Formula; Symmetry; System; Method; Remark; Isotropic ⁴⁵Sc hyperfine coupling a [MHz]; Axial ⁴⁵Sc hyperfine coupling b (A∥ = a + 2b) [MHz]
monoclinic HfO2; P21/c; Sc on Hf's site next to W on Hf's site, charge -1, spin 1, about C1 symmetry, nucleus: Sc with 7 O at 2.07 to 2.35 Å, part of the defect, 3.25 Å from the atom with the most spin; PBEsol on HSE06 geometries; transition-metal guests' couplings missed their lab check; 3.91; 0.55
ordered Hf₀.₅Zr₀.₅O₂; No. 7; scandium–tantalum defect pair (Sc_Hf–Ta_Hf), polar orthorhombic phase, Hf and Zr in alternate (001) planes, charge +1, spin 1/2, about C1 symmetry, nucleus: Sc with 7 O at 2.11 to 2.42 Å, part of the defect, 2.16 Å from the atom with the most spin; DD-PBE0 on HSE06 geometries; transition-metal guests' couplings missed their lab check; -14.1; -0.33